Computed values

Q: What does r2SCAN give for a Ga atom (neighbours O at 1.81, 1.82, 1.84 and 1.92 Å; nearest metal Ga at 2.91 Å; 2.51 Å from the defect) at interstitial H (charge +1; as a hydroxyl; nearest metals Ga at 2.5 Å, In at 2.6 Å, Ga at 2.7 Å, Ga at 2.8 Å and In at 3.2 Å) in amorphous indium-gallium oxide (1:2 In:Ga) (remark: not checked against measurements; a learned potential made the glass; without the cell's charged background, about 0.2 eV higher per unit of positive charge; with the core hole its sign may differ)?
A: The initial-state ΔBE(Ga 1s) vs. the Ga mean in the defect-free film is 0.33 eV and the initial-state ΔBE(Ga 1s) vs. the same atom without the defect is 0.43 eV.

Task: estimate the r2SCAN result for a Ga atom (bonded to 4 O; 3.57 Å from the defect) at an O vacancy holding one H (charge -1; as H on metal; the missing O was bonded to 3 In; nearest metals In at 1.7 Å, In at 1.8 Å, In at 2.2 Å, Zn at 3.1 Å and In at 3.2 Å) in am-InGaZnO$_{4}$ (remark: not checked against measurements; a learned potential made the glass; it may ionize in a larger cell; metals trap two of the electrons, and in HSE06 such forms are almost never as stable as charge +1; without the cell's charged background, about 0.2 eV higher per unit of positive charge; with the core hole its sign may differ).
Answer: initial-state ΔBE(Ga 1s) vs. the Ga mean in the defect-free film -0.18 eV and initial-state ΔBE(Ga 1s) vs. the same atom without the defect -0.22 eV

Task: estimate the r2SCAN result for a Ga atom (bonded to 5 O; to 4 O without the defect; 3.78 Å from the defect) at interstitial H (charge -1; as a hydroxyl; nearest metals Ga at 2.5 Å, Ga at 2.5 Å, Ga at 2.8 Å, Ga at 2.9 Å and Ga at 3.1 Å) in am-Ga$_{2}$O$_{3}$ (remark: not checked against measurements; a learned potential made the glass; metals trap two of the electrons; without the cell's charged background, about 0.2 eV higher per unit of positive charge; with the core hole its sign may differ).
Answer: initial-state ΔBE(Ga 1s) vs. the Ga mean in the defect-free film -0.10 eV and initial-state ΔBE(Ga 1s) vs. the same atom without the defect -0.05 eV

Q: What does r2SCAN give for a Ga atom (bonded to 4 O; 2.80 Å from the defect) at an O vacancy holding one H (charge +1; as H on metal; the missing O was bonded to 1 In, 2 Ga and 1 Zn; nearest metals Ga at 1.8 Å, In at 2.0 Å, Ga at 2.6 Å, Zn at 3.1 Å and Ga at 3.2 Å) in non-crystalline In–Ga–Zn oxide with [In]:[Ga]:[Zn] = 3:2:1 (remark: not checked against measurements; a learned potential made the glass; without the cell's charged background, about 0.2 eV higher per unit of positive charge; with the core hole its sign may differ)?
A: The initial-state ΔBE(Ga 1s) vs. the Ga mean in the defect-free film is -0.24 eV and the initial-state ΔBE(Ga 1s) vs. the same atom without the defect is -0.04 eV.

Q: What does r2SCAN give for a Ga atom (bonded to 5 O; 3.69 Å from the defect) at an O vacancy holding one H (charge +1; as H on metal; the missing O was bonded to 3 Ga; nearest metals Ga at 1.9 Å, Ga at 2.0 Å, Ga at 2.3 Å, Ga at 3.4 Å and Ga at 3.4 Å) in amorphous Ga-Zn oxide (Ga:Zn = 5:1) (remark: not checked against measurements; a learned potential made the glass; without the cell's charged background, about 0.2 eV higher per unit of positive charge; with the core hole its sign may differ)?
A: The initial-state ΔBE(Ga 1s) vs. the Ga mean in the defect-free film is -0.08 eV and the initial-state ΔBE(Ga 1s) vs. the same atom without the defect is -0.08 eV.

Task: estimate the r2SCAN result for a Ga atom (bonded to 4 O; to 5 O without the defect; 1.99 Å from the defect) at an O vacancy (charge +2; the missing O was bonded to 2 In and 1 Ga; nearest metals Ga at 2.0 Å, In at 2.4 Å, In at 2.4 Å, Zn at 3.1 Å and Ga at 3.3 Å) in non-crystalline In–Ga–Zn oxide with [In]:[Ga]:[Zn] = 2:1:2 (remark: not checked against measurements; a learned potential made the glass; without the cell's charged background, about 0.2 eV higher per unit of positive charge; with the core hole its sign may differ).
Answer: initial-state ΔBE(Ga 1s) vs. the Ga mean in the defect-free film 0.39 eV and initial-state ΔBE(Ga 1s) vs. the same atom without the defect 0.46 eV

Q: What does r2SCAN give for a Ga atom (bonded to 4 O; 3.84 Å from the defect) at an O vacancy with one H 3.4 Å away (charge -1; as H on metal; the missing O was bonded to 2 In, 1 Ga and 1 Zn; the metals nearest to the vacant site are In at 1.5 Å, In at 1.8 Å, In at 2.6 Å, In at 2.8 Å and Ga at 3.4 Å) in non-crystalline In–Ga–Zn oxide with [In]:[Ga]:[Zn] = 2:3:1 (remark: not checked against measurements; a learned potential made the glass; metals trap two of the electrons, and in HSE06 such forms are almost never as stable as charge +1; without the cell's charged background, about 0.2 eV higher per unit of positive charge; with the core hole its sign may differ)?
A: The initial-state ΔBE(Ga 1s) vs. the Ga mean in the defect-free film is 0.15 eV and the initial-state ΔBE(Ga 1s) vs. the same atom without the defect is 0.17 eV.

Task: estimate the r2SCAN result for a Ga atom (bonded to 4 O and 1 H; to 5 O without the defect; 1.82 Å from the defect) at an O vacancy holding one H (charge -1; as H on metal; the missing O was bonded to 1 In, 1 Ga and 1 Zn; nearest metals Zn at 2.2 Å, Ga at 2.2 Å, In at 2.5 Å, Ga at 2.8 Å and Zn at 3.1 Å) in non-crystalline In–Ga–Zn oxide with [In]:[Ga]:[Zn] = 1:4:1 (remark: not checked against measurements; a learned potential made the glass; it may ionize in a larger cell; metals trap two of the electrons, and in HSE06 such forms are almost never as stable as charge +1; without the cell's charged background, about 0.2 eV higher per unit of positive charge; with the core hole its sign may differ).
Answer: initial-state ΔBE(Ga 1s) vs. the Ga mean in the defect-free film 0.27 eV and initial-state ΔBE(Ga 1s) vs. the same atom without the defect 0.33 eV

Task: estimate the r2SCAN result for a Ga atom (bonded to 5 O; 3.85 Å from the defect) at an O vacancy (charge 0; the missing O was bonded to 2 Ga and 1 Zn; nearest metals Zn at 1.5 Å, Ga at 1.9 Å, Ga at 2.4 Å, Zn at 3.2 Å and Zn at 3.4 Å) in amorphous gallium-zinc oxide (1:2 Ga:Zn) (remark: not checked against measurements; a learned potential made the glass; with the core hole its sign may differ).
Answer: initial-state ΔBE(Ga 1s) vs. the Ga mean in the defect-free film 0.58 eV and initial-state ΔBE(Ga 1s) vs. the same atom without the defect 0.67 eV

Task: estimate the r2SCAN result for a Ga atom (bonded to 4 O and 1 H; to 4 O without the defect; 1.83 Å from the defect) at an O vacancy with one H 3.3 Å away (charge -1; as H on metal; the missing O was bonded to 2 Ga and 1 Zn; the metals nearest to the vacant site are Ga at 1.6 Å, In at 2.0 Å, Ga at 2.2 Å, Zn at 3.3 Å and In at 3.7 Å) in non-crystalline In–Ga–Zn oxide with [In]:[Ga]:[Zn] = 10:1:1 (remark: not checked against measurements; a learned potential made the glass; it may ionize in a larger cell; metals trap two of the electrons, and in HSE06 such forms are almost never as stable as charge +1; includes a lasting rearrangement of the glass; without the cell's charged background, about 0.2 eV higher per unit of positive charge; with the core hole its sign may differ).
Answer: initial-state ΔBE(Ga 1s) vs. the Ga mean in the defect-free film -0.31 eV and initial-state ΔBE(Ga 1s) vs. the same atom without the defect -0.03 eV

Task: estimate the r2SCAN result for a Ga atom (bonded to 4 O; 3.67 Å from the defect) at an O vacancy with one H 3.0 Å away (charge -1; as H on metal; the missing O was bonded to 3 Ga; the metals nearest to the vacant site are Ga at 1.4 Å, Ga at 1.7 Å, Ga at 2.2 Å, Ga at 3.5 Å and Ga at 3.5 Å) in amorphous indium-gallium oxide (1:5 In:Ga) (remark: not checked against measurements; a learned potential made the glass; metals trap two of the electrons, and in HSE06 such forms are almost never as stable as charge +1; includes a lasting rearrangement of the glass; without the cell's charged background, about 0.2 eV higher per unit of positive charge; with the core hole its sign may differ).
Answer: initial-state ΔBE(Ga 1s) vs. the Ga mean in the defect-free film 0.18 eV and initial-state ΔBE(Ga 1s) vs. the same atom without the defect -0.12 eV

Q: What does r2SCAN give for a Ga atom (bonded to 4 O; 3.55 Å from the defect) at interstitial H (charge -1; as H on metal; nearest metals Zn at 1.6 Å, Zn at 1.7 Å, Ga at 3.2 Å, Ga at 3.2 Å and Ga at 3.5 Å) in amorphous Ga-Zn oxide (Ga:Zn = 1:1) (remark: not checked against measurements; a learned potential made the glass; usually not the lowest form at this charge; includes a lasting rearrangement of the glass; without the cell's charged background, about 0.2 eV higher per unit of positive charge; with the core hole its sign may differ)?
A: The initial-state ΔBE(Ga 1s) vs. the Ga mean in the defect-free film is 0.06 eV and the initial-state ΔBE(Ga 1s) vs. the same atom without the defect is -0.13 eV.

Task: estimate the r2SCAN result for a Ga atom (bonded to 5 O; 3.15 Å from the defect) at interstitial H (charge -1; as a hydroxyl; nearest metals Zn at 2.7 Å, Ga at 2.7 Å, Ga at 2.9 Å, In at 2.9 Å and Ga at 3.2 Å) in amorphous In-Ga-Zn oxide (In:Ga:Zn = 1:3:2) (remark: not checked against measurements; a learned potential made the glass; metals trap two of the electrons, and in HSE06 such forms are almost never as stable as charge +1; without the cell's charged background, about 0.2 eV higher per unit of positive charge; with the core hole its sign may differ).
Answer: initial-state ΔBE(Ga 1s) vs. the Ga mean in the defect-free film 0.21 eV and initial-state ΔBE(Ga 1s) vs. the same atom without the defect 0.04 eV

Task: estimate the r2SCAN result for a Ga atom (bonded to 4 O; 3.75 Å from the defect) at interstitial H (charge -1; as a hydroxyl; nearest metals In at 2.3 Å, In at 2.5 Å, Zn at 2.5 Å, Zn at 2.6 Å and Zn at 2.7 Å) in non-crystalline In–Ga–Zn oxide with [In]:[Ga]:[Zn] = 2:1:3 (remark: not checked against measurements; a learned potential made the glass; metals trap two of the electrons, and in HSE06 such forms are almost never as stable as charge +1; without the cell's charged background, about 0.2 eV higher per unit of positive charge; with the core hole its sign may differ).
Answer: initial-state ΔBE(Ga 1s) vs. the Ga mean in the defect-free film 0.07 eV and initial-state ΔBE(Ga 1s) vs. the same atom without the defect -0.11 eV

Task: estimate the r2SCAN result for a Ga atom (bonded to 4 O; 3.76 Å from the defect) at interstitial H (charge -1; as a hydroxyl; nearest metals Zn at 2.4 Å, Zn at 2.5 Å, Zn at 2.5 Å, Ga at 2.5 Å and Zn at 2.9 Å) in non-crystalline In–Ga–Zn oxide with [In]:[Ga]:[Zn] = 1:1:2 (remark: not checked against measurements; a learned potential made the glass; it may ionize in a larger cell; metals trap two of the electrons, and in HSE06 such forms are almost never as stable as charge +1; without the cell's charged background, about 0.2 eV higher per unit of positive charge; with the core hole its sign may differ).
Answer: initial-state ΔBE(Ga 1s) vs. the Ga mean in the defect-free film 0.35 eV and initial-state ΔBE(Ga 1s) vs. the same atom without the defect 0.06 eV

Task: estimate the r2SCAN result for a Ga atom (bonded to 4 O; 3.73 Å from the defect) at interstitial H (charge +1; as a hydroxyl; nearest metals Zn at 2.4 Å, Zn at 2.5 Å, Zn at 2.5 Å, Zn at 2.6 Å and Zn at 2.8 Å) in amorphous gallium-zinc oxide (1:5 Ga:Zn) (remark: not checked against measurements; a learned potential made the glass; includes a lasting rearrangement of the glass; without the cell's charged background, about 0.2 eV higher per unit of positive charge; with the core hole its sign may differ).
Answer: initial-state ΔBE(Ga 1s) vs. the Ga mean in the defect-free film 0.15 eV and initial-state ΔBE(Ga 1s) vs. the same atom without the defect -0.13 eV